According to LDA, TaMnNi₅Rh [Pmmm] ([010] axis strained uniaxially by +0.8%) has a calculated band gap of 0.00 eV.
According to MACE-MPA-0 (machine-learned potential), Fe₅Co₂Ni₅ [C2/m] has a shear modulus (Hill average) of 77.59 GPa, a Young's modulus (Hill average) of 202.7 GPa, a Poisson's ratio (Hill average) of 0.306, a longitudinal speed of sound in a polycrystal of 5.760 km/s, a transverse speed of sound in a polycrystal of 3.046 km/s and an elastic Debye temperature of 450.0 K.
According to PBEsol, La₂Ni₂O₅ [C2/c] (under an applied pressure of 2 GPa) has a density of states within about 0.4 eV of the Fermi level of 0.262 states/eV per atom, a spin polarisation near the Fermi level of -34.71 % and a largest spin moment on one atom of 0.916 μB.
At the r²SCAN level, BaRuPF [P4/nmm] ([100] axis strained uniaxially by -1%) shows a volume of 19.4 Å³ per atom.
According to HSE12, Pd₆CuAl₂ [Fmmm] has a density of states within about 0.2 eV of the Fermi level of 0.228 states/eV per atom.
At the MACE-MPA-0 (machine-learned potential) level, BePb₄S₅ [R3̄m] shows a lowest optical phonon at the zone centre (negative if imaginary) of -337.0 cm⁻¹.
According to PBEsol, MnCo3Ga2 [P-3m1] has a magnetic moment of 0.72 μB per atom.
According to r²SCAN, SrPb₃V₂O₈ [Amm2] has a formation energy of -2.14 eV per atom.
At the EAM (force field) level, Ti₅TaCo₆ [Cmmm] (remark: without LO-TO splitting) shows a highest zone-center phonon of 303 cm⁻¹.
At the SCAN+rVV10 level, AgAuPbO₂ [C2/c] shows a volume of 17.3 Å³ per atom.
According to LAK, LiAlSiGeO₆ [P2] (-0.5% equibiaxial strain in (010)) has a hole mass (harmonic mean over directions) of 2.465 m_e, an energy relative to the unstrained cell of 0.511 meV/atom and a mean in-plane stress, positive in tension of -0.635 GPa.
According to HSE06, Zr₂S [P6₃/mmc] (under an applied pressure of 7.5 GPa) has a calculated band gap of 0.00 eV.
According to r²SCAN, Mo4Ru3Co [I4/mmm] has a density of 10.93 g/cm³, a mean distance to the nearest neighbour of 2.689 Å, a lattice constant a of 3.864 Å, a lattice constant c of 15.18 Å and a mean distance from the Mo site to its 14 nearest neighbours of 2.868 Å.
According to r²SCAN, RhSnTe [P21/c] has an onset of strong absorption (10 per μm) of 0.983 eV, a reflectance at 589 nm of 50.31 %, a refractive index at 589 nm of 4.641, an extinction coefficient at 589 nm of 2.353, a refractive index at 193 nm of 1.251 and an extinction coefficient at 193 nm of 2.236.
At the PBEsol level, SrPt₄Sn [F4̄3m] (in the SrAu₄Sn lattice) shows a mean distance to the nearest neighbour of 2.959 Å and a mean distance from the Pt site to its 6 nearest neighbours of 2.807 Å.
According to r²SCAN, Cr₃Mo₃Ge₂ [R32] has a formation energy of 0.00 eV per atom.